Simulation summary

ordered PtS0.5Se1.5 (P2/m), -4.5% uniaxial strain along [010] by PBE+D3(BJ) (remark: doubtful: the average over energy may be far from the value at the Fermi level itself, and can even change the other way) → density of states within about 0.4 eV of the Fermi level 0.227 states/eV per atom
WVSn2S8 (C2/m), +0.75% uniaxial strain along [010] by DFT (LDA) → density of states within about 0.4 eV of the Fermi level 0.468 states/eV per atom
Pt5AgCu3Al3 (P2/m), -3% biaxial strain in the (100) plane by DFT-PBEsol → density of states within about 0.4 eV of the Fermi level 0.221 states/eV per atom, mean in-plane stress, positive in tension -10.58 GPa
Ca3Cu2O4Cl2 (I4/mmm) by PW91 (remark: doubtful) → density of states within about 0.4 eV of the Fermi level 0.147 states/eV per atom